DFT results

Q: What does PBEsol on HSE06 geometries give for the vacancy-sulfur pair (Va_Ge–S_Ge) in germanium (Ge) (at the measured lattice, charge -1, spin 1/2, about Cs symmetry, nucleus: S with 3 Ge at 2.41 Å, part of the defect, 3.84 Å from the atom with the most spin) (remark: probably depends on the cell's size; sensitive to the k-mesh; the isotropic part lacks core polarization)?
A: The ³³S hfcc a_iso is -0.12 MHz and the anisotropic ³³S hyperfine parameter b (A∥ = a + 2b) is 0.55 MHz.

Q: What does HSE06 give for Ba on Hf's site next to S on O's site in monoclinic HfO2 [P21/c] (charge -1, spin 1/2, on the O site with 3 Hf at a mean 2.08 Å, about C1 symmetry, nucleus: S with 2 O at 2.31 to 2.54 Å, 3 Hf at 2.45 to 2.71 Å and 1 Ba at 2.97 Å, part of the defect and with the most spin) (remark: this charge is never the stable one; the isotropic part lacks core polarization)?
A: The ³³S hfcc a_iso is 33.3 MHz and the anisotropic ³³S hyperfine parameter b (A∥ = a + 2b) is 60.6 MHz.

Task: estimate the DD-PBE0 on HSE06 geometries result for the vacancy-sulfur pair (Va_Si–S_C) in 4H-silicon carbide (4H polytype, charge +1, spin 3/2, on the hexagonal site of Si and the quasi-cubic site of C, about Cs symmetry, nucleus: S with 3 Si at 2.19 to 2.20 Å, part of the defect, 3.01 Å from the atom with the most spin) (remark: a state with opposed spins is lower; the ground state is unsure; the isotropic part lacks core polarization).
Answer: ³³S hfcc a_iso 27.2 MHz and anisotropic ³³S hyperfine parameter b (A∥ = a + 2b) 2.53 MHz